{"compound": "monoclinic HfO2", "space_group": "P21/c", "system": "C on O's site next to Sc on Hf's site, charge +1, spin 1, on the O site with 3 Hf at a mean 2.08 Å, about C1 symmetry, nucleus: Hf with 6 O at 2.04 to 2.27 Å and 1 C at 2.46 Å, 2.46 Å from the atom with the most spin", "method": "HSE", "remark": "the ground state is unsure; the isotropic part lacks core polarization", "principal ¹⁷⁷Hf hyperfine value (smallest in size) [MHz]": 44.8, "principal ¹⁷⁷Hf hyperfine value (middle in size) [MHz]": 45.4, "principal ¹⁷⁷Hf hyperfine value (largest in size) [MHz]": 59.4}
{"compound": "amorphous SiO2 slab with an areal density of 4.1 OH per nm²", "system": "etch step (*O)2Si(OH)2 + HF(g) + NH3(g) → (*O)SiF(OH)2 + *OH + NH3(g) (HF breaking the Si-O back bond, with NH3 as the proton's relay), starting geometry around one Si atom: Si-O bonds of 1.60, 1.63, 1.64 and 1.64 Å, in a cell of 1.45 nm²", "method": "HSE06-D3(BJ)//r2SCAN+rVV10", "remark": "r2SCAN+rVV10 missed its lab check on barriers; a higher saddle may lie on the way; one patch of a glass that a learned potential made; one site of one small amorphous model; the saddle covers only a later part of the step; the surface is metastable, as it has a lower form", "activation barrier (from the adsorbed state) [eV]": 0.71, "transition-state energy (relative to the separated reactants) [eV]": -1.05}